Calculated properties

Calculations on gaseous Cu(nacnac)(OH2)⁻ (doublet, in loosely held pieces, anion of: aqua(N,N'-dimethyl-2,4-pentanediiminato)copper) with ωB97X-D3(BJ) (remark: the ion is at best metastable) yield a Hirshfeld partial charge on copper of -0.24 e and a Hirshfeld atomic spin population of copper of 0.77.